## SiH2I2 adsorbed on Si-terminated MnP-type RhSi(011) (axes b < a < c) precovered with 4.4 CH2CHCH2 per nm², 1.58 nm² cell
rev-vdW-DF2 results
adsorbate net charge from Bader charge analysis: 0.04 e
work function shift upon adsorption: -0.05 eV
upper end of the adsorbate's harmonic vibrational spectrum: 2196 cm^-1

## Si₃H₈ on CH₃O-covered, Si-terminated NbSi₂(10-12) (CH₃O coverage 7.8 nm⁻²), 1.53 nm² cell
rev-vdW-DF2 results
remark: the surface itself rearranges; an adsorbed state may be short-lived; it may split as it lands
adsorbate net charge from Bader charge analysis: 0.01 e
work function shift upon adsorption: 0.06 eV
upper end of the adsorbate's harmonic vibrational spectrum: 2164 cm^-1

## N2H4 adsorbed on Rh(211) precovered with 1.7 hfac per nm², 1.78 nm² cell, hfac: hexafluoroacetylacetonate
rev-vdW-DF2 results
remark: the layer rearranges into a higher form than its reference, and a lower one may exist; the layer has a lower arrangement that the search missed; the search may have missed a lower arrangement of the layer
adsorbate net charge from Bader charge analysis: 0.39 e
work function shift upon adsorption: -0.38 eV
upper end of the adsorbate's harmonic vibrational spectrum: 3403 cm^-1

## HNMe2 adsorbed on bare diamond(100), with symmetric dimers (2×1), coverage 0.99 per nm², intact
r2SCAN+rVV10 results
remark: electrons probably enter the slab's conduction band, so it's sensitive to the cell and method
Q_Bader(adsorbate), net: 0.36 e
shift in the local vacuum level above the surface upon adsorption: -1.37 eV

## adsorbed BH₃ on Mo(321) with preadsorbed Br at 6.3 atoms/nm², 1.11 nm² cell
rev-vdW-DF2 results
adsorbate net charge from Bader charge analysis: -0.79 e
work function shift upon adsorption: 0.11 eV
upper end of the adsorbate's harmonic vibrational spectrum: 2052 cm^-1

## CH3C(CH)OH adsorbed on Al/Cu-terminated η2-CuAl(001) (axes b < c < a)
rev-vdW-DF2 results
remark: some starts fell apart, so it may be short-lived
adsorbate net charge from Bader charge analysis: -0.92 e
adsorption-induced work function change at a coverage of one adsorbate per 1.23 nm²: -0.27 eV
upper end of the adsorbate's harmonic vibrational spectrum: 3125 cm^-1

## OCCH2CO adsorbed on Ir(100)
rev-vdW-DF2 results
adsorbate net charge from Bader charge analysis: -0.55 e
adsorption-induced work function change at a coverage of one adsorbate per 1.19 nm²: -0.47 eV
upper end of the adsorbate's harmonic vibrational spectrum: 2992 cm^-1

## dicobalt hexacarbonyl tert-butylacetylene adsorbed on hydroxylated rutile SnO2(110), with 4.7 terminal OH and 4.7 bridging OH per nm², coverage 0.78 per nm², intact
r2SCAN+rVV10 results
Q_Bader(adsorbate), net: 0.00 e
shift in the local vacuum level above the surface upon adsorption: 0.21 eV

## SiH₂I₂ adsorption on CoSi(100) terminated by both Co and Si, bearing 1.9 preadsorbed ethylcyclopentadienyl ligands per nm², 1.56 nm² cell
rev-vdW-DF2 results
remark: it may split as it lands
adsorbate net charge from Bader charge analysis: -0.22 e
work function shift upon adsorption: 0.31 eV
upper end of the adsorbate's harmonic vibrational spectrum: 2181 cm^-1

## AlHCl adsorbate on NiAl(100), Al-terminated
rev-vdW-DF2 results
adsorbate net charge from Bader charge analysis: -0.70 e
adsorption-induced work function change at a coverage of one adsorbate per 1.0 nm²: 0.80 eV
upper end of the adsorbate's harmonic vibrational spectrum: 1476 cm^-1

## MoF6 adsorbed on a free monolayer of WS2, coverage 0.72 per nm², intact
r2SCAN+rVV10 results
remark: the gap nearly closes, so it's sensitive to the cell and method
Q_Bader(adsorbate), net: -0.13 e
shift in the local vacuum level above the surface upon adsorption: 0.26 eV

## CO adsorbed on fluorinated MgO(111), with 13.1 bridging F per nm², coverage 1.09 per nm², intact
r2SCAN+rVV10 results
Q_Bader(adsorbate), net: 0.00 e
shift in the local vacuum level above the surface upon adsorption: 0.00 eV